Simulation summary

## the gas-phase dissociation GeH3(OMe)⁻ → GeH2(OMe) + H⁻
ωB97M-V//ωB97X-D3(BJ) results
remark: not checked against measurements; the ion is at best metastable
dissociation energy at 0 K: 2.04 eV

## gas-phase dissociation Nb(NtBu)(NEt2)⁺ (rearranged) → Nb(NEt2)⁺ (rearranged) + NtBu
ωB97M-V//ωB97X-D3(BJ) results
remark: not checked against measurements
dissociation energy at 0 K: 5.29 eV

## gas-phase dissociation TaCl4(OEt)⁻ → TaCl3(OEt) + Cl⁻
ωB97M-V//ωB97X-D3(BJ) results
remark: not checked against measurements
dissociation energy at 0 K: 2.49 eV

## gas-phase dissociation C5F12⁻ (much stretched) → CF3CF2CFCF2CF3⁻ + F, parent molecule: perfluoropentane
ωB97M-V//ωB97X-D3(BJ) results
remark: not checked against measurements
dissociation energy at 0 K: 2.23 eV

## the gas-phase dissociation NH2I⁺ → NHI + H⁺
ωB97M-V//ωB97X-D3(BJ) results
remark: not checked against measurements
dissociation energy at 0 K: 8.61 eV

## gas-phase fragmentation of the MoO2I2⁻ anion to MoOI2⁻ and atomic oxygen
ωB97M-V//ωB97X-D3(BJ) results
remark: not checked against measurements; unsure, as CCSD(T) disagrees
dissociation energy at 0 K: 6.27 eV

## reaction HfCl2(OH)2⁺(g) → HfCl2(OH)(g) + OH⁺(g)
ωB97M-V//ωB97X-D3(BJ) results
remark: not checked against measurements
dissociation energy at 0 K: 8.04 eV

## gas-phase dissociation IrMe(CO)⁺ → Ir(CO) + CH3⁺
ωB97M-V//ωB97X-D3(BJ) results
remark: not checked against measurements
dissociation energy at 0 K: 4.19 eV

## gas-phase dissociation Rh(MeCp)⁻ → Rh⁻ + MeCp
ωB97M-V//ωB97X-D3(BJ) results
remark: not checked against measurements; an atom's spin-orbit lowering may be too small
dissociation energy at 0 K: 2.69 eV

## gas-phase dissociation Ta(OEt)4⁺ → Ta(OEt)3⁺ + OEt
ωB97M-V//ωB97X-D3(BJ) results
remark: not checked against measurements; a structure keeps a stray imaginary mode
dissociation energy at 0 K: 5.03 eV

## Br⁻ formation from gas-phase ZrOBr⁻ by neutral loss of ZrO
ωB97M-V//ωB97X-D3(BJ) results
remark: not checked against measurements; spin-contaminated; a ground state's spin is unsure
dissociation energy at 0 K: 2.44 eV

## gas-phase dissociation InMe(SMe)⁺ → In(SMe) + CH3⁺
ωB97M-V//ωB97X-D3(BJ) results
remark: not checked against measurements
dissociation energy at 0 K: 4.32 eV

## gas-phase dissociation GaH3(PMe3)⁻ (in loosely held pieces) → GaH2(PMe3) + H⁻
ωB97M-V//ωB97X-D3(BJ) results
remark: not checked against measurements; the ion is at best metastable; a dipole-bound anion wouldn't show in this basis
dissociation energy at 0 K: 2.27 eV

## the gas-phase dissociation TaCl⁻ → Ta + Cl⁻
ωB97M-V//ωB97X-D3(BJ) results
remark: not checked against measurements; an atom's spin-orbit lowering may be too small
dissociation energy at 0 K: 1.82 eV

## gas-phase dissociation Nb(NtBu)(OH)3⁺ → Nb(NtBu)(OH)2⁺ + OH
ωB97M-V//ωB97X-D3(BJ) results
remark: not checked against measurements
dissociation energy at 0 K: 3.50 eV

## OAc elimination from gaseous In(OAc)2⁺ yielding In(OAc)⁺
ωB97M-V//ωB97X-D3(BJ) results
remark: not checked against measurements
dissociation energy at 0 K: 4.09 eV